Simulation summary

Q: What does HSE06 give for a film with its surfaces parallel to the (11-20) planes of LaNiSi2 (about 8 Å thick (on the ordered crystal's own axes))?
A: The calculated band gap is 0.0 eV.

Q: What does LDA give for BaMgO2 (Pnma)?
A: The calculated band gap is 3.2 eV.